DFT results

Crystal, Symmetry, Functional, E_f [eV per atom]
GaNaH2, Pnma, r²SCAN, -0.21
HfAuAl, R3m, r²SCAN, -0.56
α-Ti3Na2Cl8, -, r²SCAN+U, -1.93
RhFeTi2, Fm-3m, r²SCAN, -0.53
Mn4GeS8, F222, r²SCAN, -0.73
ZnCuYSi2, I-4m2, PBE, -0.47
Fe2CaO2S2, P2_1/c, r²SCAN, -1.60
CoLuSi, P6_3mc, r²SCAN, -0.59
Mg3Mn2FeGe3, Pmmn, r²SCAN, -0.25
Cs2Ba3Cu2Sb2S10, C2/m, r²SCAN+rVV10, -1.27
RuYPb2O6, C2/m, r²SCAN, -1.87
Mn2CrBr2Cl4, P21/c, r²SCAN+U+rVV10, -1.37